First-principles data

[DD-r2SCAN] β-Si3N4 (space group P63/m), interstitial Ta, net spin 1 μB at charge 0 and 0 μB at charge -1, in a metastable form at charge -1 (remark: one charge is never the lowest (negative U); such barriers missed their lab check, and real ones can be far lower): classical electron trapping barrier from configuration-coordinate potential energy curves, defect charge 0 before capture = 0.16 eV, Eb (Marcus), electron capture, q = 0 = 0.13 eV
[rev-vdW-DF2] monolayer SnSSe on monolayer SnSe₂, S-Sn-Se from the bottom, in AbC CbA stacking, sites lettered from the bottom, anions in capitals, strained to a common lattice (remark: not checked against measurements): electrostatic potential of the top vacuum region relative to the bottom one = 345.3 mV
[rev-vdW-DF2] Co diffusion along the coincidence interface of Cu(111) with two sheets of graphene, matched at 12:13 surface cells, rotated by 16.1°, graphene strained by -1.5% and -1.5% (remark: the same calculation in r2SCAN missed its lab check; an idealized interface): activation energy for diffusion along [1̄01] (including any defect formation energy) = 1.17 eV, activation energy for diffusion along [12̄1] (including any defect formation energy) = 1.17 eV, change in diffusion activation energy from bulk to boundary (direction of lowest activation energy) = -0.94 eV, lowest grain-boundary diffusion activation energy relative to bulk, including the segregation energy = -0.89 eV
[HSE06 + transition-state theory with a kT/h prefactor] Ge2O≡Si• center near the interface of HfO₂/SiO₂ with Si₀.₇₅Ge₀.₂₅(001) coherently strained to Si, 0.4 Å into the Si0.75Ge0.25 from interface 4, the lower (001) face of Si0.75Ge0.25 against SiO2, total charge 0, reaction: Si• + HF → Si-F + H (remark: one path at one site in one model; the released atom ends up bonded, not free; an end point may not be fully relaxed; more than one step, with one saddle converged; not checked against measurements): base-10 logarithm of the reverse rate constant (s⁻¹) including zero-point energy at 125 °C = -19.3, base-10 logarithm of the reverse rate constant (s⁻¹) including zero-point energy at 400 °C = -5.9
[PBEsol on HSE06 geometries] HfO₂/SiO₂ on a (110)-oriented silicon substrate, O vacancy (charge +2; 3.5 Å into the amorphous HfO2 from the SiO2/HfO2 interface nearest the channel's upper face; nearest its centre are O at 1.3 Å, Hf at 2.0 Å and Hf at 2.0 Å) in a stack (remark: atoms' shifts narrowly missed their lab check; one small model of the interface; includes a wider rearrangement of the stack; atoms move off their sites; the defect has rebonded away from its first site): defect-induced Hf 4f core-level binding-energy shift without final-state effects, for an individual atom 3.4 Å from the defect centre = 0.76 eV, defect-induced O 1s core-level binding-energy shift without final-state effects, for an individual atom 3.4 Å from the defect centre = 0.19 eV, defect-induced O 1s core-level binding energy shift (initial-state approximation, single atom at 3.5 Å from the defect centre, lower-valued of 2 groups there) = 0.28 eV, defect-induced O 1s BE shift without final-state effects (one atom 3.5 Å from the defect center, higher signed value of the 2 site types there) = 0.50 eV, defect-induced O 1s core-level binding-energy shift without final-state effects, for an individual atom 3.6 Å from the defect centre = 0.53 eV
[rev-vdW-DF2] rutile TiO₂, clean (110) surface, ordered monolayer of the alcohol C4H10O (R-OH → RO* + H*, R = butyl, H* on a surface anion), 5.23 molecules per nm², 2 per cell (remark: not checked against measurements; sensitive to the slab's thickness; not every molecule is bonded to the surface; protons moved, so the layer isn't quite the equation's product): average reaction energy per adsorbate (uncoated surface and gas as reference, negative = favourable) = -1.17 eV, ΔE_rxn per unit area (vs uncoated surface + gas, negative if exothermic) = -6.1 eV/nm²
[LDA + Kubo-Greenwood on PBEsol geometries] tungsten (space group Im3̄m, cubic), randomly distributed Cl_W substitutional defects, 3.0 per 100 lattice sites, atoms at rest, averaged over directions (remark: spin-orbit coupling, which is left out, would probably raise it): ρ0 = 34.3 μΩ cm, residual electrical resistivity normalized by defect concentration = 11 μΩ cm per % of sites
[PBE0-D3(BJ)//ωB97X-D3(BJ)] HfF₃···SiCl₃F product complex formed by gas-phase abstraction from HfF₄ by SiCl₃, doublet (remark: not checked against measurements; strong spin-orbit coupling is left out): enthalpy relative to the separated reactants at 298 K = -21.5 kJ/mol
[optB88-vdW on rev-vdW-DF2 geometries] rutile SnO₂, clean (110) surface, ordered monolayer of the phosphonic acid C11H25O4P (R-PO(OH)2 → RPO3H* + H*, R = 11-hydroxyundecyl, H* on a surface anion) (remark: this kind of calculation missed its lab check; sensitive to the slab's thickness; at one density or more, not every molecule is bonded to the surface; at one density or more, a proton has passed between the heads, so the equation gives their average form; at one density or more, protons moved, so the layer isn't quite the equation's product): molecular areal density of lowest energy per molecule (candidates 2.33, 3.11 and 4.66) = 2.33 molecules/nm²
[HSE06 on r2SCAN geometries] non-crystalline In-Ga oxide of metal composition In:Ga = 1:1, O atom (bonded to 2 In and 2 Ga at 2.00 to 2.36 Å), defect-free, quenched sample 6 (remark: such values missed their lab check; a learned potential made the glass): ¹⁷O C_Q = -3.57 MHz
[rev-vdW-DF2] elementary step PF₃* → PF₂* + F* at the Co/Si-terminated (110) surface of CoSi₂: P-F bond length in the transition state (breaking bond) = 2.02 Å, absolute value of the transition-state imaginary frequency, frozen slab = 206 cm⁻¹, net Bader charge of the adsorbate at the transition state = -0.49 e, ΔZPE‡ (forward) = -0.04 eV
[r2SCAN ΔSCF] gallium nitride, Ti at an interstitial site, charge +4, atom: N with 1 Ti at 1.82 Å and 3 Ga at 2.03 to 2.07 Å, 1.8 Å from the defect (remark: such values missed their lab check): binding-energy shift of the N 1s photoemission peak from its position in the defect-free material = 2.06 eV, initial-state N 1s binding-energy shift with respect to the pristine crystal = 2.37 eV, final-state term of the N 1s CLS (referenced to the defect-free bulk) = -0.31 eV